* CrZn2Se4 [P-42m]: LDA (remark: doubtful: it includes the strain energy of another functional's geometry) formation enthalpy -0.29 eV per atom